Calculated properties

formula	space group	system	method	remark	energy relative to the I4/mmm structure [meV/atom]
C₂Ca	P1̄, No. 2	started as P-1 (form 1)	PET-OMat-S (machine-learned potential)	-	-2.12
Nb₂O₅	P2/m, No. 10	-	r2SCAN+rVV10	doubtful: it includes the strain energy of another functional's geometry	-170.3
quartz (O₂Si)	P3₂21, No. 154	-	r²SCAN	doubtful: it includes the strain energy of another functional's geometry	-16.32